Within ωB97X-D3(BJ), the gas-phase oxygen transfer CuI + N2O → CuOI + N2 is found to have a Cu-O distance (new bond in the first product) of 1.71 Å, a Cu-O Mayer bond order (new bond in the first product) of 1.22 and a Hirshfeld charge on the Cu in the first product of 0.46 e.